{"compound": "gaseous VI4⁺", "system": "singlet, cation of: vanadium tetraiodide", "method": "r2SCAN-D4//ωB97X-D3(BJ)", "electronic energy of the triplet state with respect to the singlet state [eV]": 0.94}
{"compound": "gaseous Te(NMe2)⁺", "system": "singlet, cation of: (dimethylamido)tellurium", "method": "B2GP-PLYP-D3(BJ)//ωB97X-D3(BJ)", "electronic energy of the triplet state with respect to the singlet state [eV]": 0.19}
{"compound": "gaseous Rh(iPr-amd)", "system": "name: (N,N'-diisopropylacetamidinato)rhodium", "method": "ωB97M-V//ωB97X-D3(BJ)", "remark": "a ground state's spin is unsure; spin-contaminated", "electronic energy of the triplet state with respect to the singlet state [eV]": 0.07}
{"compound": "gaseous Ni(PH3)", "system": "name: (phosphine)nickel", "method": "ωB97M-V//ωB97X-D3(BJ)", "electronic energy of the triplet state with respect to the singlet state [eV]": 0.18}
{"compound": "gaseous Pd(O2CH)⁻", "system": "singlet, rearranged, anion of: (formato)palladium", "method": "B2GP-PLYP-D3(BJ)//ωB97X-D3(BJ)", "electronic energy of the triplet state with respect to the singlet state [eV]": 0.67}
{"compound": "gaseous PdF3⁻", "system": "singlet, anion of: palladium trifluoride", "method": "r2SCAN-D4//ωB97X-D3(BJ)", "electronic energy of the triplet state with respect to the singlet state [eV]": 0.19}
{"compound": "gaseous RhI3", "system": "name: rhodium triiodide", "method": "r2SCAN-D4//ωB97X-D3(BJ)", "remark": "a ground state's spin is unsure", "electronic energy of the triplet state with respect to the singlet state [eV]": -0.04}
{"compound": "gaseous SbCl2⁻", "system": "singlet, anion of: antimony dichloride", "method": "r2SCAN-D4//ωB97X-D3(BJ)", "remark": "a ground state's spin is unsure", "electronic energy of the triplet state with respect to the singlet state [eV]": -0.10}
{"compound": "gaseous Pt(OAc)⁻", "system": "singlet, rearranged, anion of: (acetato)platinum", "method": "ωB97M-V//ωB97X-D3(BJ)", "electronic energy of the triplet state with respect to the singlet state [eV]": 0.37}
{"compound": "gaseous Rh(CO)(CNMe)⁺", "system": "singlet, cation of: carbonyl(methyl isocyanide)rhodium", "method": "B2GP-PLYP-D3(BJ)//ωB97X-D3(BJ)", "remark": "a ground state's spin is unsure", "electronic energy of the triplet state with respect to the singlet state [eV]": 0.10}